{"compound": "In3La5", "space_group": "C2/c, monoclinic", "method": "GGA-PBEsol", "near-Fermi-level density of states (DOS, window half-width ≈ 0.4 eV) [states/eV per atom]": 1.191}
{"compound": "ordered Mg0.5Cd0.5Te(11-20)", "space_group": "R3m, rhombohedral", "system": "thickness t = 9.2 Å", "method": "HSE12", "calculated Eg (direct) [eV]": 2.948}
{"compound": "CrPd5Au6", "space_group": "Immm", "method": "GGA-PBEsol", "remark": "not the ground state", "volume [A^3/atom]": 15.7}
{"compound": "AlGa2Li3O6", "space_group": "C2/m, monoclinic", "system": "Ni dopant on a Li site (Ni_Li) (site 2 of 2), 1/12 substitution", "method": "r²SCAN", "cell parameter a [Å]": 5.023, "b lattice parameter [Å]": 8.603, "lattice constant c [Å]": 5.150, "mean distance between the dopant and its 6 nearest neighbours [Å]": 2.194, "relative change in volume per atom [%]": 1.583}
{"compound": "PdPt3Sc2Zn3", "space_group": "Cm, monoclinic", "method": "PET-OMat-S (machine-learned potential)", "formation energy from the elements [eV atom⁻¹]": -0.83}
{"compound": "Nb14WRh", "space_group": "Cmmm", "system": "neutral He interstitial, 32-atom cell", "method": "GGA-PBEsol", "near-Fermi-level density of states (DOS, window half-width ≈ 0.4 eV) [states/eV per atom]": 0.939}
{"compound": "KScSe2(11-20)", "space_group": "R3m, rhombohedral", "system": "thickness t = 5.9 Å", "method": "optB88-vdW", "electron affinity (EA) [eV]": 3.20}
{"compound": "InPd7(100)", "space_group": "I4/mmm, tetragonal", "system": "thickness t = 3.9 Å", "method": "SG4", "calculated Eg [eV]": 0.00}
{"compound": "InGa2AlAs4", "space_group": "I-42m", "system": "Ge substituting for Ga, 1 in 10", "method": "HSE", "remark": "doubtful: it includes the strain energy of another functional's geometry", "ΔE_sub [eV]": 1.81}
{"compound": "MgPb2I6", "space_group": "C2/m", "method": "HSE06+D3", "calculated Eg [eV]": 3.18}
{"compound": "SrZn(001)", "space_group": "Pnma, orthorhombic", "system": "thickness t = 9.3 Å", "method": "r2SCAN-L", "remark": "doubtful: it includes the strain energy of another functional's geometry", "surface energy per unit area [J/m^2]": 0.53}
{"compound": "ordered Sr2Si0.5Ge0.5O4", "space_group": "Cmmm, orthorhombic", "method": "MACE-MPA-0 (machine-learned potential)", "polycrystalline shear modulus in the Voigt-Reuss-Hill approximation [GPa]": 77.43, "E_VRH [GPa]": 191.7, "maximum phonon frequency at Γ (simulation cell) [cm-1]": 716.5, "alloy formation enthalpy from the I4/mmm parent compounds Sr2SiO4 and Sr2GeO4 [meV atom⁻¹]": -1.631, "isotropic Poisson ratio (VRH)": 0.237, "vL (polycrystal) [km/s]": 6.499}
{"compound": "ordered Ga0.625Al0.375P0.25As0.75", "space_group": "Pm, monoclinic", "system": "neutral Ga vacancy defect (v_Ga) (site 2 of 5), 32-atom supercell, elemental reference states", "method": "HSE", "remark": "doubtful: it includes the strain energy of another functional's geometry", "E_f [eV]": 4.30}
{"compound": "ordered HgSi0.5Ge0.5S", "space_group": "Pc, monoclinic", "method": "MS-B86bl", "formation energy from the elements [eV atom⁻¹]": -0.03}
{"compound": "orthorhombic dimolybdenum carbide", "system": "Si dopant on a C site (Si_C), with 25% silicon", "method": "WC", "near-Fermi-level density of states (DOS, window half-width ≈ 0.4 eV) [states/eV per atom]": 0.638}
{"compound": "CaNi8Y3", "space_group": "Cm, monoclinic", "system": "Fe dopant on a Ni site (Fe_Ni) (site 3 of 4), 1/24 substitution", "method": "GGA-PBEsol", "near-Fermi-level density of states (DOS, window half-width ≈ 0.4 eV) [states/eV per atom]": 0.781, "DOS spin polarization near EF [%]": -10.27, "net magnetic moment of the simulation cell (spin only) [Bohr magnetons]": 3.115, "maximum site-projected spin moment [Bohr magnetons]": 2.192}
{"compound": "Al2CNOSc", "space_group": "R-3m, rhombohedral", "system": "Lu dopant on a Sc site (Lu_Sc) (next to 6 C), 1/6 substitution", "method": "PET-OMat-S (machine-learned potential)", "ΔE_sub [eV]": 0.41}
{"compound": "C2HfMoN2TaZr", "space_group": "C2/m, monoclinic", "method": "PET-MAD-S 1.6 (machine-learned potential)", "formation energy from the elements [eV atom⁻¹]": -1.10}
{"compound": "O5Sr2Zn3", "system": "slab cut parallel to the (010) plane, ≈8-Å-thick layer with the outermost Zn substituted by Hg, indices in the ordered crystal's lattice basis", "method": "GGA-PBEsol", "mean NN distance [Å]": 2.097, "distance between the outermost atomic planes [Å]": 7.225, "substituent–host nearest-neighbor distance in the film [Å]": 2.121}
{"compound": "Bi3Cs3S3SeTe2", "space_group": "Cm, monoclinic", "method": "GGA-PBEsol", "formation energy from the elements [eV atom⁻¹]": -0.73}
{"compound": "Nb2Ni(100)", "space_group": "I4/mcm, tetragonal", "system": "thickness t = 12.3 Å", "method": "HSE", "near-Fermi-level density of states (DOS, window half-width ≈ 0.2 eV) [states/eV per atom]": 0.796}
{"compound": "GeN4Si2", "space_group": "P21/m, monoclinic", "method": "GGA-PBEsol", "calculated widest DOS gap near the Fermi level EF [eV]": 3.650, "calculated occupied-unoccupied gap [eV]": 3.650}
{"compound": "N8U3W", "space_group": "Pm-3m, cubic", "method": "HSE", "calculated Eg [eV]": 1.33}
{"compound": "Mg2Sc2Zr", "system": "slab cut parallel to the (001) plane, with a thickness of about 11 Å, orientation given in the ordered crystal's own axes", "method": "r²SCAN", "work function Φ [eV]": 3.03}